Computed values

[r2SCAN+rVV10] HgC4N3H5Cl2(001) slab (space group P21/m, no. 11), top layer H, then C and 2 H: surface energy = 0.1 J/m²
[r²SCAN] antiperovskite Y3InC(111) slab, top layer C, then Y3In and, on the other side, top layer Y3In, then C: mean surface energy = 1.66 J/m², mean tensile surface stress averaged over directions = 0.4 N/m
[HSE06] LiHgAsCl6 (space group C2, no. 5): computed layer band gap = 4.16 eV
[HSE06] PtTiF6 (space group C2/m, no. 12): computed layer band gap = 3.36 eV
[r²SCAN] HfZr4C5(101) slab (space group I4/mmm, no. 139), top layer Zr, then C, Zr, C, Zr, C and Zr: work function = 3.4 eV
[HSE06] LiB6C(010) slab (space group Amm2, no. 38), top layer Li, then 2 B, from the bulk band edges: electron affinity = 3.3 eV
[HSE06] HfO2 (hafnia) (space group Pca21, no. 29), Al_Hf–Al_Hf: net spin moment (charge -2) = 0 μB
[r²SCAN] (YxLu1−x)2O3 (x = 0.625) (space group Ia-3, no. 206), random alloy: volume = 15 Å³ per atom
[r²SCAN] CaZn2In (space group Pmma), (001) surface, ending in In over Ca: tensile surface stress averaged over directions = 0.8 N/m
[r2SCAN+rVV10 with HSE06 band edges] PdSeO3 (palladium selenite) (space group P21/m, no. 11), N_O, Wyckoff 2e, x = 0.29, y = 0.25, z = 0.94, equilibrated with the competing phases the compound would decompose into: formation energy with Fermi level in mid gap = 2.87 eV
[HSE06] w-aluminum nitride, C_N–C_N: net spin moment (charge 0) = 0 μB, net spin moment (charge -1) = 1 μB, net spin moment (charge -2) = 0 μB
[r²SCAN] Ca5Ni15B4(10-10) slab (space group P63/mmc, no. 194), top layer Ca5Ni5B2, then 8 Ni: surface energy = 1.7 J/m²
[HSE06] CuAlGeS4(001) slab (space group I-4, no. 82), top layer a half-occupied layer of Ge, then 2 S, from the bulk band edges: electron affinity = 3.3 eV
[r2SCAN+rVV10] C2H7GdO8S(010) slab (space group P-1, no. 2), top layer H (out of HO), then C (out of CH2O), H2O (out of CH2O), H, C, O (out of HO) and H: moment within spheres of topmost atoms (Gd) = 6.87 μB
[r2SCAN+rVV10] MoSbOF9(001) slab (space group P21/c, no. 14), top layer a half-occupied layer of F, then a half-occupied layer of F and O: tensile surface stress averaged over directions = 0.0 N/m
[r²SCAN] orthorhombic palladium monogermanide, neutral V_Pd, Pd-rich growth conditions: defect formation energy = 1.7 eV